Computed values

| Compound | Symmetry | Method | Remark | Formation energy [eV per atom] | observed |
|---|---|---|---|---|---|
| BaCaTiSnO₆ | No. 216 | LDA | - | -2.98 | - |
| KAgZn₃S₄ | No. 8 | HSE06 | - | -0.85 | - |
| Ti₃HfC₃N | No. 38 | PBEsol | - | -1.18 | - |
| Cs₆OTe₂ | No. 225 | r²SCAN | - | -1.26 | - |
| TlCdPCl₆ | No. 149 | MACE-MPA-0 (machine-learned potential) | - | -0.92 | - |
| Ca₃SiO | No. 74 | LDA | doubtful: it includes the strain energy of another functional's geometry | -1.68 | - |
| Ba₄SbTe₂I | No. 139 | MS1 | - | -1.75 | - |
| In₂Ga₂NAs₃ | No. 8 | HSE06 | - | -0.22 | - |
| Mg2InN | P63/mmc | r²SCAN | - | -0.56 | - |
| Nb₄ZnC₂P | No. 187 | AM05 | - | -0.67 | - |
| HfIr2Ga | I4/mmm | LDA | - | -0.80 | - |
| LuYO3 | P2/m | SevenNet-l3i5 (machine-learned potential) | - | -3.54 | - |
| Na₂YAgI₆ | No. 146 | MACE-MPA-0 (machine-learned potential) | - | -1.27 | - |
| Al2SeSBr2 | P-1 | r²SCAN+D4 | - | -1.30 | - |
| Ni₃Al₂Sn | No. 164 | r²SCAN | - | -0.41 | - |
| W₂MoS₅Se | No. 8 | r²SCAN | doubtful: it includes the strain energy of another functional's geometry | -0.90 | - |
| CsAgOsO₄ | No. 82 | LDA | doubtful: it includes the strain energy of another functional's geometry | -1.04 | - |
| PdZnIn₄ | No. 123 | PET-OMat-S (machine-learned potential) | - | -0.21 | - |
| K2MgZnAu2Se4 | C222 | PET-OMat-S+D3(BJ) (machine-learned potential) | - | -0.79 | - |
| Ti₂IrSi₂ | No. 127 | HSE06 | doubtful: it includes the strain energy of another functional's geometry | -1.04 | - |
| SnGe | No. 129 | RPA@r²SCAN | doubtful: it includes the strain energy of another functional's geometry | 0.34 | - |
| Mo₃S₃Se₂Te | No. 8 | rev-vdW-DF2 | doubtful: it includes the strain energy of another functional's geometry | -0.77 | - |
| WZr₃Si₃Ge | No. 6 | HSE06 | doubtful: it includes the strain energy of another functional's geometry | -0.64 | - |
| VTe₂ | No. 164 | r²SCAN+rVV10 | - | -0.43 | - |
| MgTi₂C | No. 194 | PBEsol | - | -0.51 | - |
| VPO₅ | No. 129 | RPA@r²SCAN | - | -2.30 | VPO5 (phase not stated): formation enthalpy -1658.5 kJ/mol (298 K) |
| VCu₃ | No. 221 | rVV10 | - | 0.24 | - |
| Fe2In3 | P-3m1 | HSE06 | - | 0.12 | - |
| Y₂Ni₂Ga | No. 71 | SevenNet-l3i5 (machine-learned potential) | - | -0.59 | - |
| In2Ga2PAs3 | P3m1 | r²SCAN | - | -0.37 | - |
| SrBr2 | Pnma | LDA | - | -2.62 | SrBr2 (P4/n): formation enthalpy -715.9 kJ/mol (298 K) |
| Mo4Ag | I4/m | HSE06 | doubtful: it includes the strain energy of another functional's geometry | 0.45 | - |